Simulation summary

formula, space group, system, theory, result
MgTaRh2, I4/mmm, "(100) surface, 6.3 Å film", HISS, calculated band gap 0.00 eV
mercury gallium selenide (HgGa2Se2), -, "(010) thin film, ~9 Å thick ({11-20} of the parent hexagonal lattice), outermost Se replaced by S", sX-LDA, calculated band gap 0.90 eV
orthorhombic intermetallic La3RhAu, #63, -, r2SCAN, density of states within about 0.2 eV of the Fermi level 0.846 states/eV per atom
AlB3P2As2, P3m1, "(11-20) surface, 8.4 Å film", v2-sregTM, calculated smallest direct gap 0.789 eV
Nb2Fe, I4/mmm, "(100) surface, 6.2 Å film", r2SCAN, density of states within about 0.2 eV of the Fermi level 1.115 states/eV per atom; spin polarisation near the Fermi level -0.84 %; largest spin moment on one atom 2.928 μB
rhombohedral intermetallic FeIr2Pd(11-20) surface, #160, slab thickness = 4.0 Å, PBEsol, calculated band gap 0.00 eV
tetragonal intermetallic Ti2Ag(101) surface, #139, slab thickness = 11.3 Å, HISS, density of states within about 0.2 eV of the Fermi level 0.432 states/eV per atom
La2Ir4ZnGe3, P-4m2, -, HSE06, density of states within about 0.4 eV of the Fermi level 0.443 states/eV per atom